1. orthorhombic Zr₂Ir₄SnSi [#38], superlattice, 1/1 stacking: GGA-PBEsol average volume per atom 17 Å³ per atom
2. tetragonal MnFeB [#127], superlattice, 1/1 stacking: v2-sregTM D(E) averaged from about 0.4 eV below to about 0.4 eV above EF 0.876 states/eV per atom, spin polarisation near the Fermi level 5.93 %, largest on-site spin moment 1.471 Bohr magnetons